DFT results

When Cr incorporated on the Ti sublattice in rutile TiO2 in P4_2/mnm, tetragonal (charge +1, spin 1/2, about C1 symmetry, nucleus: Ti with 6 O at 1.90 to 2.01 Å, 2.94 Å from the atom with the most spin) is calculated with PBEsol on HSE06 geometries (remark: not checked against measurements), the nuclear quadrupole coupling constant C_Q of ⁴⁷Ti is -22.5 MHz.